At the PBE0-D3(BJ)//ωB97X-D3(BJ) level, the gas-phase ion-pair formation e⁻ + TaF5(thf) → TaF5⁻ + THF⁺ + e⁻ (thf: tetrahydrofuran) (remark: not checked against measurements) shows a thermochemical threshold energy at 0 K of 9.15 eV.
At the HSEsol level, the Va_La defect in rhombohedral LAO (ground-state configuration in each charge state) (remark: rough, as the host's stress is far from linear; not checked against measurements) shows a relaxation volume (charge -2, Fermi level at the valence band top) of 0.0 Å³ and a relaxation volume (charge -2, Fermi level at the conduction band bottom) of 3.5 Å³.
According to optB88-vdW//rev-vdW-DF2, the surface step SiF3I(ads) → SiF3(ads) + I(ads) on CsCl-structured RuSi(110) with mixed Ru/Si termination (remark: the same calculation in rev-vdW-DF2 missed its lab check) has an activation barrier from the adsorbed reactant of 0.29 eV and an energy of the transition state relative to the gas-phase reactant of -0.28 eV.
According to ωB97M(2)//PBE0-D3(BJ), the gas-phase reaction AlH(N(CH3)2)2 → AlH(N(CH3)2)(CH3N) + CH3 (remark: not checked against measurements) has a reaction enthalpy at 298 K of 369.4 kJ/mol.
According to HSE06 on r²SCAN geometries, an O atom (neighbours Zn at 1.89 Å (which has 5 O), Ga at 2.01 Å (5 O), In at 2.13 Å (5 O), Ga at 2.13 Å (5 O); 3.83 Å from the defect) at an O vacancy holding two H (charge 0; as two H on metals; the missing O was bonded to 2 In and 1 Ga; nearest metals In at 1.8 Å, Ga at 2.1 Å, In at 2.4 Å, Ga at 3.1 Å and Zn at 3.4 Å) in In-Ga-Zn oxide (amorphous, 3:1:2 metal atomic ratio) (remark: such values missed their lab check; a learned potential made the glass; includes a lasting rearrangement of the glass) has a quadrupole coupling C_Q of ¹⁷O of 2.80 MHz and a field-gradient asymmetry η of 0.45.
At the LAK + Boltzmann transport with a constant relaxation time level, tetragonal CaNiN (calcium nickel nitride) (P4_2/mmc, no. 131) (cell and coordinates from the r²SCAN meta-GGA) (remark: the same calculation in r2SCAN missed its lab check on Hall coefficients for a constant mean free path; a component's sign depends on the scattering that is assumed; so anisotropic that a polycrystal's value can lie far from the mean; numerically unsure, as it hardly conducts in one direction) shows an ordinary weak-field Hall coefficient at 295 K (negative if electron-like) (field along a) of 3.44 ×10⁻¹⁰ m³/C, an ordinary weak-field Hall coefficient at 295 K (negative if electron-like) (field along c) of 0.126 ×10⁻¹⁰ m³/C and an ordinary weak-field Hall coefficient at 295 K (negative if electron-like) (averaged over directions) of 2.33 ×10⁻¹⁰ m³/C.
At the r²SCAN+rVV10 level, a gain peak (mostly the Si-H stretch of SiH bonded to Ge and two Si) in the infrared difference spectrum (after less before, reacting groups only, field normal to the surface, 20 cm-1 line width) of the step Si2H6(g) → Si2H5* + H* (at the two atoms of one dimer (bare Si and bare Ge)) on otherwise H-covered Si(001)-2×1 (2.4 nm² cell) (remark: the product may have lower forms) shows a harmonic wavenumber of 2156 cm-1.
At the a collision-limit estimate on CCSD(T)//PBE0-D3(BJ) level, the gas-phase reaction MoCl5(NH3) → MoCl5 + NH3 (remark: not checked against measurements) shows a log10 of an upper bound on the high-pressure rate constant in s⁻¹ (200 °C) of 6.3, a log10 of an upper bound on the high-pressure rate constant in s⁻¹ (300 °C) of 8.3 and a log10 of an upper bound on the high-pressure rate constant in s⁻¹ (400 °C) of 9.7.